Simulation summary

At the HSE06+D3 level, a two-dimensional (2D) nanosheet of YHBrI (space group P6₃mc, hexagonal) (4 layers) (remark: doubtful) shows a conduction band minimum below the vacuum level of 2.33 eV. At the DFT-r2SCAN level, the (010) surface of Ga₂Ge₂O₇ (space group C2/m, monoclinic) (4.3 Å film) shows a conduction band minimum below the vacuum level of 4.29 eV. At the DFT-PBEsol level, the (100) surface of ScBiSe3 (space group P21/m) (13.0 Å film) shows a conduction band minimum below the vacuum level of 5.19 eV. According to DFT-HSE06, the (101̄0) surface of LiSbF₆ (lithium antimony hexafluoride) (space group R3̄, rhombohedral) (4.5 Å film) has a conduction band minimum below the vacuum level of 5.88 eV. At the HSE06+D3 level, a two-dimensional (2D) nanosheet of HfS₂ (hafnium(IV) sulfide) (space group R3̄m, rhombohedral) (1 layer) shows a conduction band minimum below the vacuum level of 4.90 eV. According to DFT-HSE06, the (010) surface of Zn3Se2Te (space group Cc) (18.4 Å film) has a conduction band minimum below the vacuum level of 3.62 eV. At the r2SCAN+rVV10 level, the (100) surface of NaMg2AlS4 (space group I-42m) (15.0 Å film) shows a conduction band minimum below the vacuum level of 3.59 eV. At the DFT-r2SCAN level, the (112̄0) surface of Ga₄AlAs₃Sb₂ (space group R3m, rhombohedral) (8.3 Å film) shows a conduction band minimum below the vacuum level of 3.96 eV. According to DFT-PBEsol, the (010) surface of BeCd₂SeTe₂ (space group Imm2, orthorhombic) (8.5 Å film) has a conduction band minimum below the vacuum level of 3.79 eV. At the DFT (LDA) level, the (112̄0) surface of RbMoTeO₆ (space group P312, trigonal) (10.7 Å film) shows a conduction band minimum below the vacuum level of 4.86 eV. At the DFT (LDA) level, the (110) surface of KLiMgO₂ (space group C2/m, monoclinic) (9.5 Å film) shows a conduction band minimum below the vacuum level of 1.99 eV. According to DFT-HSE06, the (112̄0) surface of Nb₃VN₄ (space group P3m1, trigonal) (4.7 Å film) has a conduction band minimum below the vacuum level of 3.25 eV.